r²SCAN+rVV10 gives Mo(CO)₆/α-quartz SiO₂(0001) (bare, Si–O–Si-terminated) (coverage 0.70 per nm², intact) (remark: not checked against measurements) a ΔE_ads (negative means binding) of -0.37 eV.
rev-vdW-DF2 predicts that CF₄ on a (2×1)-O overlayer at threefold hollows on Mo(110), θ_O = 1/2 ML (coverage 0.89 per nm², intact) (remark: not checked against measurements) has a ΔE_ads (negative means binding) of -0.18 eV.